DFT results

MnBSi(0 1 0) [P21/m, no. 11] (film thickness 5.7 Å) was studied in mBEEF (remark: doubtful), where its net magnetization equals 0.27 Bohr magnetons per atom.
TaTe4I [P-1] was studied in r2SCAN+D3(BJ), where its lattice parameter a equals 6.722 Å, its length of lattice vector b equals 7.936 Å and its length of lattice vector c equals 8.536 Å.
Within PET-OMat-S (machine-learned potential), HfMoSb [I4/mmm, no. 139] is found to have an arithmetic mean of the Voigt and Reuss shear moduli of 42.93 GPa, a polycrystalline Young's modulus (Hill) of 114.0 GPa, a stiffness matrix element C11 of 185.5 GPa, a stiffness matrix element C12 of 32.89 GPa, a stiffness matrix element C13 of 84.53 GPa and a stiffness matrix element C33 of 250.3 GPa.
Within SOGGA, a neutral missing nitrogen atom in V3GaN [Cmcm, no. 63] (30-atom supercell, elemental reference states) (remark: doubtful: it includes the strain energy of another functional's geometry) is found to have an energy of formation of 3.90 eV.
Within PBEsol+DMFT, a tungsten atom occupying a molybdenum lattice site in MoRu2Ni2 [I4mm, no. 107] (1-in-5 replacement) is found to have a maximum long-time d-shell magnetic moment in the paramagnetic phase of 0.260 μB and a maximum instantaneous local moment of a d shell of 1.759 μB.
Within HSE06, Fe2Ir(1 1 0) [C2/m, no. 12] (film thickness 10.5 Å) is found to have a theoretical VBM–CBM gap of 0.00 eV.
Ni9Ga3BC2 [P-3m1] was studied in LDA, where its DOS within ~0.4 eV of EF equals 0.558 states/eV per atom.
Within PBEsol, a (100) film of ZrPd2Al5 (about 10 Å thick (on the ordered crystal's own axes), with In for the outermost Al) is found to have a theoretical VBM–CBM gap of 0.00 eV.
Within r2SCAN+SOC, Hg2PoTe [P4/mmm] is found to have a DOS within ~0.4 eV of EF of 0.532 states/eV per atom.
Fe2Ga2S5 [P-3m1, no. 164] was studied in r2SCAN+rVV10 (remark: not the ground state), where its largest on-site spin moment equals 3.562 μB.
A carbon atom occupying an arsenic lattice site (site 1 of 3) in Al7P4As3 [Cm, no. 8] (1-in-6 replacement) was studied in r²SCAN, where its lattice parameter a equals 16.96 Å, its length of lattice vector b equals 3.843 Å, its length of lattice vector c equals 9.517 Å, its average distance from the dopant site to its 4 nearest neighbors equals 1.995 Å and its volumetric strain based on volume per atom equals -4.533 %.
A neutral barium-on-calcium antisite in ordered Ba0.5Sr0.25Ca0.25 [P4mm, no. 99] (simulation box of 32 atoms) was studied in LDA, where its DOS within ~0.4 eV of EF equals 1.114 states/eV per atom.
A niobium atom occupying a tantalum lattice site in LaTa4O12 [Im-3m, no. 229] (1-in-8 replacement) was studied in HSE06, where its DOS within ~0.4 eV of EF equals 0.262 states/eV per atom.
Within evGW0@r2SCAN, wurtz-stannite Cu2CdSnS4 is found to have a theoretical energy of the lowest unoccupied state relative to the highest occupied state of 0.318 eV.
Within HSE12s, the (001) surface of Ba5P4 [Cmce] (8.3 Å film) is found to have an IP of 2.36 eV.
Within BLYP, a thin film exposing the (10-10) face of PtAg5 (t_film ≈ 13 Å, surface ∥ parent {11-20}_hex, Cu replacing the outermost Ag) is found to have a work function Φ of 4.09 eV.
Within MACE-MPA-0 (machine-learned potential), PtNiAl2 [Fm-3m, no. 225] is found to have an atomic volume of 13.4 Å³/atom.
A neutral missing sulfur atom (site 2 of 2) in ordered CdS0.6Se0.4 [Immm, no. 71] (30-atom supercell, elemental reference states) was studied in r²SCAN, where its energy of formation equals 2.74 eV.
Within GW (G0W0 from r2SCAN), ordered Ba0.5Ca0.5TiO3 [Pmm2, no. 25] is found to have a theoretical VBM–CBM gap of 3.98 eV.
Au3Ga2Al(0 0 1) [Pmmn, no. 59] (film thickness 15.7 Å) was studied in PBEsol, where its DOS within ~0.2 eV of EF equals 0.295 states/eV per atom.
Within r2SCAN+D3(BJ), ordered Hf0.5Zr0.5Cl4 [P2, no. 3] is found to have an energy relative to the composition-weighted average of ZrCl4 and HfCl4 in their P2/c forms of -0.111 meV per atom.
An aluminum atom occupying a molybdenum lattice site in MoVS2Se2 [P-6m2, no. 187] (1-in-4 replacement) was studied in HSE06+D3(BJ), where its net magnetic moment of the simulation cell (spin only) equals 7.458 μB and its largest on-site spin moment equals 1.236 μB.
Within PBEsol+SOC, ZrNiAl-type GdPdAl(10-10) (film thickness 6.2 Å) is found to have a net magnetization of 2.33 Bohr magnetons per atom.
A neutral sulfur-on-tin antisite in Sn2HgS3 [I4/mmm, no. 139] (30-atom supercell, elemental reference states) was studied in r²SCAN, where its energy of formation equals 1.45 eV.